First-principles data

- SnSi4Ge5 in Cm, Ga substituting for Si (site 4 of 4), 1 in 12: LDA (remark: doubtful: it includes the strain energy of another functional's geometry) energy of substitution 0.01 eV
- TaNbP<sub>2</sub>O<sub>10</sub> in P4mm, #99: GGA-PBEsol static relative permittivity 12.3